First-principles data

r²SCAN+rVV10 gives VHSe (P21/m) a permittivity at 633 nm (ε1) of 10 and a permittivity at 633 nm (ε2) of 7.3.